Calculated properties

Within SOGGA11, rhombohedral BaRhCu2 in R3m is found to have a cell volume per atom of 24 Å³ per atom. Within PET-MAD-S 1.6 (machine-learned potential), cubic LiMoOsIn in F-43m is found to have a cell volume per atom of 15 Å³ per atom. Within HSE06 hybrid DFT, tetragonal CdVPd2 in P4/mmm (remark: without LO-TO splitting) is found to have a highest optical phonon frequency at Γ of 278 1/cm. trigonal Rb2TeO3 (rubidium tellurite) in P321 ((0001) biaxial strain, ε = +0.75%) was studied in r2SCAN meta-GGA, where its wavenumber of the lowest-lying optical phonon at the Brillouin zone centre (negative if imaginary) equals 59.62 1/cm.